First-principles data

Within RPBE ΔSCF on r2SCAN+rVV10 geometries, a C atom (in C2H6NSn; bonded to 3 H and N, and to Ti of the surface) of reacted Sn(NMe2)4 (split into C2H6NSn (on Si and Ti), 2 × C2H6N (on Ti) and C2H6N (on Si)) on clean C54-TiSi$_{2}$(001) (coverage = 0.64/nm2) (remark: not checked against measurements; the thin slab distorts; the surface is metastable, as it has a lower form; other products may be lower) is found to have a C 1s binding energy shift with respect to C bound to 3 H and one N in gas-phase TDMASn after adding the work function of the adsorbate-free surface of -1.51 eV.
O at the coincidence interface of Mo(110) with Ta-terminated WC-type TaN(0001) (one solute atom per 1.05 nm², matched at 15:14 surface cells, rotated by 0.4°, TaN strained by 1.4% and -0.7%) was studied in RPBE (remark: the same calculation in r2SCAN missed its lab check; an idealized interface, with no sites tried inside the TaN), where its Rice-Wang strengthening energy per solute atom (positive = strengthening, negative = embrittling), solute remaining on the TaN surface equals -3.07 eV.
Within PW6B95-D3(BJ)//ωB97X-D3(BJ), the reactant complex of the gas-phase protolysis Cu(acac)2 + N2H4 → Cu(NH2NH)(acac) + Hacac (doublet; Hacac: acetylacetone (enol), acac: acetylacetonate) (remark: not checked against measurements) is found to have a relative enthalpy ΔH at 298 K (isolated reactants taken as zero) of -40.1 kJ/mol.
The reaction Mo(CO)6 → Mo(CO)5* + CO on chlorine-functionalized SiO$_{2}$(101) in the α-cristobalite phase with 4.9 Cl per nm² (1.63 nm² of surface per supercell) was studied in optB88-vdW//r2SCAN+rVV10 (remark: r2SCAN+rVV10 missed its lab check on barriers), where its reaction barrier from the adsorbed state equals 1.45 eV and its saddle-point energy relative to the isolated reactants equals 0.85 eV.
Within ωB97M-V//ωB97X-D3(BJ), the gas-phase dissociative electron attachment e⁻ + Ir(EtCp)(CO)2 → Ir(CO)2 + EtCp⁻ (remark: not checked against measurements) is found to have a thermodynamic threshold energy at 0 K of 2.38 eV.
ZrCp(NMe2)3 adsorbed on bare Ir(111) (molecular adsorption, coverage 0.98 nm⁻²) was studied in vdW-DF2 (remark: the same calculation in r2SCAN+rVV10 missed its lab check; at best metastable, as a reacted form is lower in r2SCAN+rVV10), where its adsorption energy E$_{ads}$ (negative = exothermic) equals -1.34 eV.
Within r2SCAN meta-GGA, interstitially incorporated Ru in amorphous TiO$_{2}$ (charge state q = +4, arithmetic mean over cells) (remark: a learned potential made the glass) is found to have a q$_{Bader}$(Ru) at the migration saddle of 1.77 e, a total spin moment at the transition state (TS) of the hop of 1.3 Bohr magnetons, a first-neighbor distance of Ru at the saddle point for migration of 1.84 Å and an E$_{strain}$ of the glass (transition state of migration) of 8.93 eV.
The recoil ejection of O from the surface of clean monoclinic HfO$_{2}$($\bar{1}$11) surface (1.31 nm² slab at 0 K, O launched along the outward normal from 0.46 Å below the top atom, 3 bonds to substrate Hf) was studied in r2SCAN molecular dynamics (remark: not checked against measurements), where its threshold recoil energy equals 10.4 eV and its threshold recoil energy / frozen-atom removal energy equals 1.07.